DFT results

clean (100)-oriented TiN surface, reaction AlHMe2 → C2H6Al* + H* (by C-H scission, on the surface's metal atoms; AlHMe2 = hydridodimethylaluminium), 1.16 nm² cell by r2SCAN+rVV10 → Bader partial charge on the reacting Ti atom in the transition-state structure 1.87 e, Bader partial charge on the reacting C atom in the transition-state structure -1.06 e, Bader partial charge on the reacting H atom in the transition-state structure -0.26 e